Calculated properties

| formula | symmetry | functional | calculated density [g/cm3] | ⟨dNN⟩ [Å] | length of lattice vector a [Å] | c lattice constant [Å] | average bond length from U to its 16 closest atoms [Å] | average bond length from Sc to its 16 closest atoms [Å] |
|---|---|---|---|---|---|---|---|---|
| Cu8U3ScSi8 | No. 107 | PBEsol | 8.256 | 2.442 | 5.590 | 19.21 | 3.064 | 3.060 |